* half-Heusler TiPtGe, Te_Ge, 25% Te substitution: HSE06 computed highest occupied to lowest unoccupied eigenvalue gap 0.000 eV, M_tot per cell 1.994 μB, max. atomic spin moment ms 0.650 μB